DFT (PBE) run on IrPS in Pmn21 finished: atomic volume = 15.9 A^3/atom
r2SCAN+U run on aluminum vanadium oxide Al2VO4 in Cmmm, orthorhombic finished: atomic volume = 9.2 A^3/atom
r2SCAN meta-GGA run on cesium potassium copper oxide Cs2KCuO2 in P42/mnm, tetragonal finished: atomic volume = 25.9 A^3/atom
HSEsol run on magnesium zinc beryllium telluride MgZn2BeTe4 in I-4, tetragonal finished: atomic volume = 27.5 A^3/atom
DFT (PBE) run on KNa2VO4 in Pmn21 finished: atomic volume = 16.6 A^3/atom
r2SCAN meta-GGA run on MoTc2N2 in R3m finished: atomic volume = 10.8 A^3/atom
DFT (PBE) run on potassium beryllium phosphide KBeP in P63/mmc, hexagonal finished: atomic volume = 21.0 A^3/atom
r2SCAN+U run on lithium aluminum rhodium oxide Li2AlRhO4 in Cm, monoclinic, spin-unpolarized finished: atomic volume = 8.9 A^3/atom